DFT results

## NiFe in P4mm, (110) surface, 7.1 Å film
PBE results
work function: 4.50 eV

## orthorhombic TiTaNbMo₃(010) in No. 35, 9.1 Å thick film
PBE results
work function: 4.21 eV

## Ir4ZnAlB4 in C2/m, (110) surface, 5.7 Å film
PBEsol results
work function: 4.76 eV

## NbW₃Te₂S₂Se₄, nanosheet
r2SCAN results
work function: 5.36 eV

## TaWN2 in P-6m2, (11-20) surface, 7.2 Å film
PBE results
work function: 4.16 eV

## orthorhombic ZrTiSi₂(010) in No. 26, 15.4 Å thick film
PBE results
work function: 3.73 eV

## fcc Mg(311), 5.4 Å thick film
WC results
work function: 3.77 eV
experiment: Mg (P63/mmc): work function 3.7 eV (approximate value)

## PtCu3 in C2/m, (010) surface, 5.4 Å film
PBEsol results
work function: 4.64 eV